First-principles data

Compound & Case & Theory & Remark & E$_{a}$ relative to separately adsorbed reactants [eV] \\
\hline
CH$_{3}$CH* + O* → CH$_{3}$C* + OH* step on the (111) surface of Mo & - & optB88-vdW//rev-vdW-DF2 & the same calculation in rev-vdW-DF2 missed its lab check & 0.87 \\
reaction acac* + HI* → Hacac* + I* on Ir(111) & Hacac: acetylacetone (enol), acac: acetylacetonate & RPBE//rev-vdW-DF2 & the path may rise further; only an estimate, as no saddle converged & 0.70 \\
CHCHCO* + O* → CCHCO* + OH* step on the (0001) surface of Co & - & RPBE//rev-vdW-DF2 & - & 1.26 \\
the reaction Ti(NH2)F4* + H* → Ti(NH2)F3* + HF* on N/Ti-terminated TiN(100) & - & RPBE//rev-vdW-DF2 & a reactant or product has no intact minimum & 1.44 \\
reaction Cu(hfac)2* + O* → Cu(CF3C(O)CC(CF3)O)(hfac)* + OH* on Cu(111) & hfac: hexafluoroacetylacetonate & rev-vdW-DF2 & this method missed its lab check & 0.78 \\
the reaction CH3C(C)O* + O* → CH2C(C)O* + OH* on Ru(10-15) & - & RPBE//rev-vdW-DF2 & - & 1.31 \\
reaction Co(Me-amd)2* + H* → Co(Me-amd)* + HMe-amd* on Si-terminated CoSi2(111) & HMe-amd: N,N'-dimethylacetamidine, Me-amd: N,N'-dimethylacetamidinate & r2SCAN+rVV10//rev-vdW-DF2 & the same calculation in rev-vdW-DF2 missed its lab check & 0.87 \\
reaction Rh(EtCp)(chd)* + O* → Rh(cyclo[CH2CHCHCHCHCH])(EtCp)* + OH* on Rh(211) & chd: 1,3-cyclohexadiene & rev-vdW-DF2 & this method missed its lab check; the barrier may be too low, as DFT didn't follow the whole path; a much lower path may exist & 1.76 \\